First-principles data

formula & case & theory & remark & result \\
\hline
BuOH adsorbed on hydroxylated monoclinic ZrO2(-111), with 4.5 bridging OH per nm² & coverage 0.75 per nm², intact & ωB97M-V//r²SCAN+rVV10 & not checked against measurements; a bond of the surface opens & adsorption energy E$_{ads}$ (negative = exothermic) -1.50 eV \\
BuPO3H2 adsorbed on Si(100)-(2×1), with one Cl on each dimer atom & associative (non-dissociative) adsorption at 0.42 nm⁻² & RPBE-D3//r²SCAN+rVV10 & not checked against measurements; at best metastable, as a reacted form is lower in r2SCAN+rVV10; a bond of the surface opens & adsorption energy E$_{ads}$ (negative = exothermic) -0.37 eV \\
InMe2Cl adsorbed on hydroxylated α-Al2O3(0001), with 15.3 bridging OH per nm² & associative (non-dissociative) adsorption at 0.73 nm⁻² & rev-vdW-DF2//r²SCAN+rVV10 & not checked against measurements; counts from the monomer, though the vapour can be largely dimers & adsorption energy E$_{ads}$ (negative = exothermic) -1.45 eV \\
HNEt2 adsorbed on amorphous HfO2 with 6.7 OH per nm² & associative (non-dissociative) adsorption at 0.84 nm⁻² & rev-vdW-DF2//r²SCAN+rVV10 & not checked against measurements; one small patch, and a learned potential made the glass & adsorption energy E$_{ads}$ (negative = exothermic) -1.21 eV \\
Mo(NMe2)4 adsorbed on β-Si3N4(0001) with 6.0 F and 6.0 NH per nm² & coverage 0.67 per nm², intact & RPBE-D3//r²SCAN+rVV10 & not checked against measurements & adsorption energy E$_{ads}$ (negative = exothermic) -0.56 eV \\
AlMe2Cl adsorbed on α-quartz SiO2(0001) with 9.7 geminal silanols per nm² & associative (non-dissociative) adsorption at 0.70 nm⁻² & RPA@PBEsol//r²SCAN+rVV10 & not checked against measurements; counts from the monomer, though the vapour can be largely dimers & adsorption energy E$_{ads}$ (negative = exothermic) -1.06 eV \\
MoOI$_4$(ads) on Si-terminated MoSi$_2$(112), tetragonal phase & - & RPBE//rev-vdW-DF2 & the same calculation in rev-vdW-DF2 missed its lab check; the surface itself rearranges; some starts fell apart, so it may be short-lived & E$_{ads}$ (negative if bound) -2.41 eV; energy of formation from Mo(s), HI(g), H$_2$O(g) and H$_2$(g) -3.31 eV \\
Mo(C$_6$H$_6$)(CO)$_3$ adsorbed on the Mo(110) surface precovered with 11.4 × 10^14 O atoms/cm² & in-plane cell area 1.75 nm² & r²SCAN+rVV10//rev-vdW-DF2 & the same calculation in rev-vdW-DF2 missed its lab check on clean surfaces; the layer rearranges into a higher form than its reference, and a lower one may exist; the layer has a lower arrangement that the search missed & E$_{ads}$ (negative if bound) -2.47 eV \\
EtNH2 adsorbed on hydroxylated anatase TiO2(001), with 4.7 terminal OH per nm² & associative (non-dissociative) adsorption at 0.78 nm⁻² & RPBE-D3//r²SCAN+rVV10 & not checked against measurements; the real surface's reconstruction is left out; at best metastable, as a reacted form is lower in r2SCAN+rVV10 & adsorption energy E$_{ads}$ (negative = exothermic) -1.02 eV \\
BuOH adsorbed on Co(0001), with a full layer of H in fcc hollows & associative (non-dissociative) adsorption at 1.19 nm⁻² & vdW-DF2 & not checked against measurements & adsorption energy E$_{ads}$ (negative = exothermic) -0.43 eV \\
MoF$_6$ on clean amorphous InGaZnO$_4$ & associative (non-dissociative) adsorption at 0.86 nm⁻² & RPBE-D3//r²SCAN+rVV10 & not checked against measurements; partly dissociated, with a bond stretched by over 18%; one small patch, and a learned potential made the glass; a bond of the surface opens & adsorption energy E$_{ads}$ (negative = exothermic) -1.77 eV \\
atomic I on the mixed Al/Ni-terminated NiAl(110) surface & - & RPBE//rev-vdW-DF2 & the same calculation in rev-vdW-DF2 missed its lab check & E$_{ads}$ (negative if bound) -2.14 eV; formation energy w.r.t. HI(g) + H$_2$(g) -1.11 eV \\
CF$_2$ molecule adsorbed on an amorphous Si$_2$N$_2$O surface bearing 1.7 NH$_2$, 3.4 OH and 3.4 NH per square nanometer & associative (non-dissociative) adsorption at 0.85 nm⁻² & ωB97M-V//r²SCAN+rVV10 & not checked against measurements; one small patch, and a learned potential made the glass; the surface is metastable, as it has a lower form; at best metastable, as a reacted form is lower in r2SCAN+rVV10 & adsorption energy E$_{ads}$ (negative = exothermic) -0.60 eV \\
SiMe4 adsorbed on Ru(0001), with a quarter layer of O in hcp hollows (2×2) & associative (non-dissociative) adsorption at 0.99 nm⁻² & vdW-DF2 & not checked against measurements & adsorption energy E$_{ads}$ (negative = exothermic) -0.50 eV \\
SiCl$_2$/TiN(100) adsorption system with a bare substrate & associative (non-dissociative) adsorption at 0.86 nm⁻² & r²SCAN+rVV10 & this method missed its lab check & adsorption energy E$_{ads}$ (negative = exothermic) -2.63 eV \\
CpH adsorbed on Ir(211) & - & rev-vdW-DF2 & this method missed its lab check & E$_{ads}$ (negative if bound) -3.32 eV; formation energy w.r.t. CH$_4$(g) + H$_2$(g) 2.68 eV \\